Calculated properties

Q: What does SevenNet-l3i5 (machine-learned potential) give for CrBO₄ [I4̄, #82]?
A: The mean atomic volume is 13 Å^3/atom.

Q: What does DFT-HSE06 give for a (110) film of SrSiAs2 (about 10 Å thick (on the ordered crystal's own axes), with Bi for the outermost As)?
A: The theoretical minimum direct band gap is 1.592 eV.

Q: What does DFT-PBEsol give for a thin film exposing the (112̄0) face of Al₃CuNi (around 8 angstroms thick, outermost aluminum swapped out for indium) (remark: doubtful)?
A: The density of states within about 0.2 eV of the Fermi energy is 0.549 states/eV per atom.

Q: What does PBEsol+DMFT give for a hydrogen atom occupying an oxygen lattice site in anti-CdI2-type Ti₂O (1/9 substitution)?
A: The largest long-lived d-shell local moment in the paramagnetic state is 0.110 μ_B and the maximum equal-time d-shell moment is 1.604 μ_B.

Task: estimate the DFT-PBEsol result for VCo3Ni4 [I4/mmm].
Answer: minimum optical phonon frequency ω_min at the Γ point (imaginary modes negative) 157.3 cm⁻¹

Q: What does PBEsol+DMFT give for Ga₁₂PdY₄ [Im3̄m, #229]?
A: The largest long-lived d-shell local moment in the paramagnetic state is 0.000 μ_B and the maximum equal-time d-shell moment is 0.778 μ_B.

Task: estimate the DFT-HSE06 result for a selenium atom occupying a cadmium lattice site in CdCu₂GeTe₄ [I4̄2m, #121] (1/4 substitution) (remark: doubtful: it includes the strain energy of another functional's geometry).
Answer: ΔE_sub 2.3 eV

Q: What does DFT-r2SCAN give for Sn₅Se₄(010) [P2₁/c, #14] (5.7 Å thick film) (remark: doubtful: it includes the strain energy of another functional's geometry)?
A: The surface energy is 0.3 J/m².

Q: What does DFT-HSE06 give for a neutral tellurium-on-silver antisite (site 2 of 2) in ZrAg₂Rb₂Se₂Te₂ [C2, #5] (36-atom supercell)?
A: The average outward displacement of the defect's nearest neighbors is 0.382 Å and the largest host-atom relaxation distance is 0.511 Å.

Q: What does DFT-HSE06 give for Ga₂IrTi₅ [I4/mmm, #139]?
A: The density of states within about 0.2 eV of the Fermi energy is 0.448 states/eV per atom.

Q: What does r2SCAN+rVV10 give for Mn substituting for Rh in L12 TaRh3 [Pm-3m] (1 in 24)?
A: The ΔE_sub is 0.5 eV.

Q: What does DFT-PBEsol give for half-Heusler RuZrSb?
A: The mean atomic volume is 21 Å^3/atom.